DFT results

When KTlCoCl4 (P2_1/m) is calculated with HSE06 hybrid DFT, the calculated bandgap energy is 4.3 eV.
When Na4GeS4 (P-42_1c) is calculated with r2SCAN meta-GGA, the calculated bandgap energy is 2.9 eV.
We ran r2SCAN meta-GGA on FePdAu (C2/m) and found that its calculated bandgap energy is 0.0 eV.
As measured, PtSe2 (1T, P-3m1) has a band gap of 0.62 eV (film, bilayer, scanning tunneling spectroscopy). When PtSe2 (platinum diselenide) (Pnma) is calculated with HSE06 hybrid DFT, the calculated bandgap energy is 0.3 eV.
When La3Pt4In4 (Immm) is calculated with r2SCAN meta-GGA, the calculated bandgap energy is 0.0 eV.
When Li4(O2)3 (Cc) is calculated with HSE06 hybrid DFT, the calculated bandgap energy is 0.0 eV.
We ran r2SCAN meta-GGA on Ta3As (I-4) and found that its calculated bandgap energy is 0.0 eV.
We ran HSE06 hybrid DFT on C19H15BrO3 (P-1) and found that its calculated bandgap energy is 3.0 eV.
We ran r2SCAN meta-GGA on Na4PuO4 (C2/m) and found that its calculated bandgap energy is 1.0 eV.
Measurements on B2S3 (phase not stated) find a band gap of 3.7 eV. When B2S3 (boron sulfide) (R-3c) is calculated with HSE06 hybrid DFT, the calculated bandgap energy is 2.1 eV.
We ran HSE06 hybrid DFT on Mg2MnSc2S6 (C2/m) and found that its calculated bandgap energy is 2.3 eV.
When EuCdB5O10 (P21/c) is calculated with HSE06 hybrid DFT, the calculated bandgap energy is 2.8 eV.
When K3Pu2TiS6 (C2/m) is calculated with HSE06 hybrid DFT, the calculated bandgap energy is 1.7 eV.
We ran HSE06 hybrid DFT on Tl3CePu2Te6 (C2/m) and found that its calculated bandgap energy is 1.4 eV.
When SrSn4Se5 (Immm) is calculated with HSE06 hybrid DFT, the calculated bandgap energy is 0.4 eV.
We ran HSE06 hybrid DFT on Ba4AgBi3O12 (Im-3m) and found that its calculated bandgap energy is 0.0 eV.
We ran HSE06 hybrid DFT on KTc2O2F9 (P2/c) and found that its calculated bandgap energy is 3.1 eV.
When PbV(PO4)2 (C2/m) is calculated with HSE06 hybrid DFT, the calculated bandgap energy is 3.0 eV.
When C6H6N4O3Pb (P21/c) is calculated with r2SCAN+rVV10, the calculated bandgap energy is 2.3 eV.
We ran HSE06 hybrid DFT on HfSeS (C2/m) and found that its calculated bandgap energy is 1.2 eV.
When CaAg2Te2 (P-3m1) is calculated with HSE06 hybrid DFT, the calculated bandgap energy is 1.8 eV.
When Li2Mn2Cl7 (C2/m) is calculated with HSE06 hybrid DFT, the calculated bandgap energy is 1.0 eV.
We ran HSE06 hybrid DFT on Ni(VO)2(PO4)2 (P2_1/c) and found that its calculated bandgap energy is 3.4 eV.
We ran r2SCAN meta-GGA on TiRhZn (Cmcm) and found that its calculated bandgap energy is 0.0 eV.
We ran HSE06 hybrid DFT on Li3MnSc2S6 (C2/m) and found that its calculated bandgap energy is 0.3 eV.
When Na3Bi2ScTe6 (C2/m) is calculated with HSE06 hybrid DFT, the calculated bandgap energy is 2.0 eV.
When BaLaAlO4 (P2_1/m) is calculated with HSE06 hybrid DFT, the calculated bandgap energy is 5.5 eV.
Experimentally, TaSe2 (2H, P63/mmc) has a band gap of 0 eV (a metal, no gap). We ran HSE06 hybrid DFT on 6R-tantalum diselenide and found that its calculated bandgap energy is 0.0 eV.
When NaCu6Se4 (R-3m) is calculated with r2SCAN meta-GGA, the calculated bandgap energy is 0.0 eV.
Measurements on KIO3 (P1) find an optical gap of 4.02 eV (single crystal, 298 K, optical absorption edge). We ran HSE06 hybrid DFT on rhombohedral potassium iodate and found that its calculated bandgap energy is 3.6 eV.
When Sr4Bi2S (I4/mmm) is calculated with HSE06 hybrid DFT, the calculated bandgap energy is 0.9 eV.
When NiHfON (P2_1/m) is calculated with HSE06 hybrid DFT, the calculated bandgap energy is 0.8 eV.